DFT results

formula	space group	functional	remark	mixing enthalpy with respect to Cmmm Nb3Pd and Cmmm Hf3Pd [meV per atom]
Hf3Nb3Pd2	Immm	SevenNet-l3i5 (machine-learned potential)	doubtful: the cell and its end members may not have kept one structure	-13.68